Calculations on La on Hf's site in a stack of monoclinic HfO2(010) between TiN(001) electrodes (2.8 Å from the electrode's outer plane at interface 1, at a site bonded to 7 O, 9.4×10¹³ per cm²) with HSE06 (remark: one site in one model; a hybrid's energy for a metal is a doubtful reference; not checked against measurements) yield an E^f(EF = EF,electrode) with μ_La from dhcp La and μ_Hf from hcp Hf of -0.22 eV.
Calculations on Al on N's site in a stack of monoclinic ZrO2(010) between TiN(001) electrodes (2.4 Å from the electrode's outer plane at interface 1, at a site bonded to 5 Ti, 9.2×10¹³ per cm²) with PBEsol (remark: one site in one model; the defect moves or rebonds away from this site; includes another atom's leaving its site; includes a wider rearrangement of the stack; not checked against measurements) yield a formation energy at the electrode's Fermi level (against fcc Al and N2 molecules) of 2.03 eV.
Calculations on Cl substituting for O in an orthorhombic Hf0.5Zr0.5O2 stack between TiN(111) electrodes with 5.6 nm⁻² excess O (1.5 Å from the outermost atomic plane of the electrode at interface 1, coordinated by 2 Hf and 3 Ti, 6.3×10¹³ cm⁻²) with r2SCAN (remark: one site in one model; not checked against measurements) yield a defect formation energy at the electrode Fermi level, referenced to Cl2 and O2 molecules of 5.41 eV.
With LAK, we obtain for the Al_Hf substitutional defect in the Ti3AlC(001)/m-HfO2(001)/Ti3AlC(001) heterostructure (within the monoclinic HfO2 layer, d = 8.5 Å from the electrode's outermost plane, interface 2, 7 O neighbours, 7.5×10¹³ cm^-2) (remark: one site in one model; far spins add noise; not checked against measurements) a ΔHf at the electrode Fermi level vs. fcc Al and hcp Hf of 1.73 eV.
With r2SCAN, we obtain for La_Hf in an MIM capacitor (monoclinic HfO2(010) dielectric, W(110) electrodes, 5.6 extra O/nm²) (distance 2.7 Å to the electrode's outermost atomic plane, interface 1, bonds to 6 O, 9.4×10¹³ cm⁻²) (remark: one site in one model; not checked against measurements) an E^f(EF = EF,electrode) with μ_La from dhcp La and μ_Hf from hcp Hf of 0.71 eV.